crystal, system, method, remark, "initial-state part of the Al 2p3/2 shift (relative to Al bonded to H and 2 C in gaseous AlHMe2, after adding the adsorbate-free surface's work function) [eV]"
pristine iridium (111) substrate, "Al atom (bonded to H and 2 C) of intact adsorbed AlHMe2, at a coverage of 0.98/nm²", r²SCAN ΔSCF on r²SCAN+rVV10 geometries, "not checked against measurements; at best metastable, as a reacted form is lower", 1.41